First-principles data

compound; space group; theory; σ_abs/V for a small spherical nanoparticle in water at λ = 400–700 nm [μm²/μm³]; σ_abs/V for a small spherical nanoparticle in water at λ = 700–1350 nm [μm²/μm³]
MnCr2V3; P4/mmm; r²SCAN; 7.1; 5.8
Sn7AuHf10; P-31m; r²SCAN; 14; 5.5